DFT results

Task: estimate the RPBE ΔSCF on r2SCAN+rVV10 geometries result for a surface W atom (bonded to 10 W, and to F of the adsorbate; level with the adsorbate-free surface's top heavy atom; one of 2 alike) beside reacted hexafluorobutadiene (split into 3 × F (on W) and C4F3 (on W)) on bare W(110) (coverage 0.88 per nm²) (remark: its lab check passed, but had no case like this; other products may be lower).
Answer: W 4f7/2 core-level binding energy relative to E_F (calibrated against one experimental peak) 31.35 eV and ΔBE(W 4f7/2) vs. the substrate peak -0.04 eV

Task: estimate the PBEsol ΔSCF on r2SCAN geometries result for a W atom (bonded to 3 O at 2.06 to 2.27 Å and 5 W at 2.65 to 3.13 Å; in the electrode's outer plane) in a stack of amorphous HfO2 between W(110) electrodes with 6.2 more O per nm² (remark: atoms' shifts narrowly missed their lab check; one small model of the interface; the stack has a lower, rebuilt form).
Answer: W 4f7/2 core-level binding energy referenced to E_F and calibrated against one experimental peak 31.61 eV, shift in W 4f binding energy from its average over the electrode's interior tungsten atoms 0.48 eV, W 4f core-level shift in the initial-state approximation, referenced to the mean line inside the electrode 0.59 eV and W 4f final-state shift (screening part only) relative to the electrode-interior mean -0.11 eV